DFT results

HS [P41212] by r²SCAN+D3(BJ) => electron effective mass 1.31 m_e
B1 sodium bromide, -3.6% (001) biaxial strain by PBEsol => electron effective mass 0.30 m_e
aluminum nitride, -1.6% uniaxial deformation along [0001] by r²SCAN => electron effective mass 0.31 m_e
alpha-quartz germania by LAK => electron effective mass 0.39 m_e
CsCl-type rubidium chloride, +0.5% (110) biaxial strain by PBE => electron effective mass 0.37 m_e [experimental value: unstrained RbCl (phase not stated): electron mass = 1.03 m_e (polaron mass, at 5 K or lower, cyclotron resonance)]
cadmium iodide, nanosheet, biaxially strained in plane by -2% by LDA => electron effective mass 0.41 m_e
alpha-lead(II) fluoride [Pnma, no. 62] by PBEsol => electron effective mass 0.87 m_e
ordered Cd0.25Zn0.75O [P-4m2, no. 115] by r²SCAN => electron effective mass 0.13 m_e
GaAlCu2O4 [P-3m1, no. 164] by rSCAN => electron effective mass 0.55 m_e
CdCaF4 [P4/mmm, no. 123], +1.6% (100) biaxial strain by LDA => electron effective mass 0.49 m_e
AlPO4 [I-4], -2.25% biaxial strain in the (001) plane by r²SCAN => electron effective mass 0.55 m_e
zinc-blende BP [F-43m] by r²SCAN => electron effective mass 0.30 m_e [experimental value: electron mass = 0.67 m_e (zincblende, 300 K)]
Ga7AlAs8 [Cm] by r²SCAN => electron effective mass 0.04 m_e
Cu3TeS3Cl [R3m, no. 160], +1% (0001) biaxial strain by r²SCAN => electron effective mass 0.63 m_e
tin(II) iodide, nanosheet, cell parameters taken from GeI2 by LDA => electron effective mass 0.23 m_e
NbTaNa2O6 [R3, no. 146], -0.75% (0001) biaxial strain by AM05 (remark: doubtful: the k-points may have missed a band edge, or a crossing of bands) => electron effective mass 2.65 m_e
ordered Cd0.5Zn0.5Te [Cm, no. 8], +3% (001) biaxial strain, out-of-plane dimension fixed by optB88-vdW => electron effective mass 0.06 m_e
Ta2PbBa3O9 [P63/mmc, no. 194] by r²SCAN (remark: doubtful) => electron effective mass 1.31 m_e
Ti2ZrHfO8 [C2/m, no. 12], -0.5% (100) biaxial strain by PBE (remark: doubtful) => electron effective mass 0.93 m_e
Sn4S2SeTe [Pm] by r²SCAN => electron effective mass 0.26 m_e
ordered Sn0.5Si0.5O2 [P-6m2, no. 187] by r²SCAN+D3(BJ) => electron effective mass 0.58 m_e
NbTaLi2O6 [R3, no. 146] by PBE (remark: doubtful) => electron effective mass 1.21 m_e
PbSi3C4 [P3m1, no. 156] by GFN1-xTB (tight binding) => electron effective mass 0.54 m_e
In3GaP4 [R3m], +3% uniaxial strain along [0001], other dimensions held by LDA (remark: doubtful: the gap is so narrow that the bands may be inverted) => electron effective mass 0.04 m_e
NaBiHf2O6 [Fm-3m] by r²SCAN (remark: doubtful) => electron effective mass 0.28 m_e
α-Si3N4 [P31c] by RPBE => electron effective mass 0.69 m_e [experimental value: Si3N4 (amorphous): electron mass = 0.5 m_e (film, approximate value)]
ordered In0.75Ga0.25N [C2/m, no. 12] by LDA (remark: doubtful) => electron effective mass 0.22 m_e
Y2Sc2GaN5 [C2/m] by PBEsol => electron effective mass 0.30 m_e
Sr2OCl2 [Cmmm, no. 65], cell parameters taken from Sr2OBr2 by WC => electron effective mass 0.56 m_e
ordered Al0.25In0.75P [P-43m, no. 215] by LDA (VWN) => electron effective mass 0.11 m_e
hafnium germanate [Cmmm, no. 65], -1% (001) biaxial strain by PBE => electron effective mass 0.36 m_e
Ba2TiSnO6 [Pmm2], +0.8% uniaxial strain along [001] by PBEsol => electron effective mass 0.36 m_e